DFT results

According to PBEsol, Ga substituting for Ge in CaNiGeH (#129) (25% Ga doping) has a unit-cell edge length a of 3.918 Å, a c-axis lattice parameter of 7.676 Å, a ⟨dNN⟩ (dopant site, 4-fold coordination) of 2.352 Å and a relative variation of the volume per atom of 0.018 %.

According to PET-OMat-S (machine-learned potential), SnGeSi4 (P3m1) has a formation energy from the elements of 0.10 eV per atom.

At the PBEsol level, a neutral Ti-on-Mo antisite in La2TiMoN4 (P-6m2) (32-atom cell) shows a density of states within about 0.4 eV of the Fermi energy of 0.236 states/eV per atom.

At the PBEsol level, HfSiC2 (P3m1) shows a unit-cell edge length a of 3.301 Å and a c-axis lattice parameter of 16.49 Å.

According to LDA, a (11-20)-oriented ordered Sn0.5Ge0.5S0.5Se0.5 surface (#160) (slab thickness = 4.0 Å) has an IP of 5.02 eV.

According to r2SCAN+rVV10, a sheet of 1T-SnSe2 (P-3m1) (3 layers) has an IP of 6.24 eV.

According to PBEsol, a (110)-oriented SrZn2Ag surface (#123) (slab thickness = 7.3 Å) has a calculated bandgap of 0.00 eV.

According to PBE+D3(BJ), a sheet of Sn2S3Se (Cm) (1 layer) has an energy of cleavage of 0.33 J m-2.

According to r2SCAN, a (001)-oriented palladium surface (#227) (slab thickness = 8.4 Å) has a calculated bandgap of 0.00 eV. Experimentally, bulk Pd (Fm-3m) has a band gap of 0 eV (a metal, no gap).

According to PBE, a (110)-oriented zinc-blende aluminum phosphide surface (slab thickness = 5.8 Å) has an EA of 5.19 eV.

At the PET-OMat-S (machine-learned potential) level, Mo4S5Se3 (Pm) (remark: doubtful: it includes the strain energy of another functional's geometry) shows a formation energy from the elements of -0.78 eV per atom.

According to PBE+D3, a (010)-oriented ordered Mg0.25Zn0.75O surface (#38) (slab thickness = 11.9 Å) (remark: doubtful: it includes the strain energy of another functional's geometry) has a surface energy σ of 2.84 J m-2.

At the PET-OMat-S (machine-learned potential) level, CaMgGe (#216) shows an average volume per atom of 26.2 Å³/atom.

According to PBEsol, Zn substituting for Ni (4-fold site) in LaNi2As2 (#67) (substituted fraction x = 1/12) has a density of states within about 0.4 eV of the Fermi energy of 0.436 states/eV per atom.

At the PBE level, NiAg3 (P4/mmm) (remark: doubtful: it includes the strain energy of another functional's geometry) shows a formation energy from the elements of 0.18 eV per atom.

According to LDA, NbV4Si3 (#140) has an average volume per atom of 13.2 Å³/atom.